Simulation summary

compound & symmetry & case & method & remark & result \\
\hline
SSe2Sn4Te & Pm, monoclinic & ultrathin sheet, 1L nanosheet & LDA & doubtful & ionization potential 4.39 eV \\
Br4CdHg & C2/m, monoclinic & ultrathin sheet, 1L nanosheet & PBE+D3(BJ) & doubtful & hole mass (harmonic mean over directions) 0.868 m_e \\